Calculated properties

DFT-PBEsol run on Ca4Se3O in Pm-3m, #221 (remark: doubtful: the cell and its end members may not have kept one structure) finished: ΔE_mix vs. Fm-3m CaSe and Fm-3m CaO = 258.6 meV atom⁻¹